orthorhombic Cu2Pd6Zn [Fmmm, no. 69] / r²SCAN / shortest Pd–Cu distance 2.58 angstrom / shortest Pd–Zn distance 2.60 angstrom
tetragonal Mg5SnZn4 [P4/mmm, no. 123] / r²SCAN / shortest Mg–Zn distance 2.82 angstrom / shortest Mg–Sn distance 3.22 angstrom
cubic CdGdRh4 [F-43m, no. 216] / r²SCAN / shortest Rh–Rh bond length 2.61 angstrom / shortest Gd–Rh distance 3.08 angstrom / shortest Rh–Cd distance 3.08 angstrom
W3MoTe2Se6 [P3m1] / r2SCAN+rVV10 / shortest Mo–Se distance 2.54 angstrom / shortest W–Se distance 2.54 angstrom / shortest W–Te distance 2.70 angstrom
monoclinic Au6GaSb2 [C2/m, no. 12] / r²SCAN / shortest Au–Ga distance 2.55 angstrom / shortest Au–Sb distance 2.70 angstrom
orthorhombic AlBa2MgTe5 [Cmc2_1, no. 36] / r2SCAN+rVV10 / shortest Al–Te distance 2.58 angstrom / shortest Mg–Te distance 2.82 angstrom / shortest Ba–Te distance 3.41 angstrom
rhombohedral CuInSn2 [R3m, no. 160] / r²SCAN / shortest Cu–Sn distance 2.63 angstrom / shortest Cu–In distance 2.99 angstrom
tetragonal Ba2In3Pt4Sn [P-4m2, no. 115] / r²SCAN / shortest Pt–In distance 2.71 angstrom / shortest Pt–Sn distance 2.73 angstrom / shortest Ba–Pt distance 3.47 angstrom
Sc2Mg2Ag [I4/mmm] / r²SCAN / shortest Sc–Ag distance 2.94 angstrom / shortest Mg–Mg bond length 3.04 angstrom
tetragonal Au3Ca2GaZn4 [P-4m2, no. 115] / r²SCAN / shortest Au–Zn distance 2.52 angstrom / shortest Zn–Ga distance 2.58 angstrom / shortest Ca–Zn distance 3.22 angstrom
La5Pt2Sn [I4/mcm] / r²SCAN / shortest La–Pt distance 3.06 angstrom / shortest La–Sn distance 3.49 angstrom
BaSrPdO4 [I4mm] / r²SCAN / shortest Pd–O distance 2.01 angstrom / shortest Ba–O distance 2.54 angstrom / shortest Sr–O distance 2.54 angstrom
Ba4PdRe2O12 [C2/m] / r²SCAN / shortest Re–O distance 1.81 angstrom / shortest Pd–O distance 2.03 angstrom / shortest Ba–O distance 2.62 angstrom
K2NiVS4 [Fddd] / r²SCAN / shortest V–S distance 2.17 angstrom / shortest Ni–S distance 2.24 angstrom / shortest K–S distance 3.31 angstrom
hexagonal AuC2SnV4 [P-6m2, no. 187] / r²SCAN / shortest V–C distance 2.02 angstrom / shortest V–Au distance 2.80 angstrom / shortest V–Sn distance 2.86 angstrom
monoclinic AlAu6Sr2Zn [C2/m, no. 12] / r²SCAN / shortest Au–Al distance 2.56 angstrom / shortest Au–Zn distance 2.59 angstrom / shortest Sr–Au distance 3.22 angstrom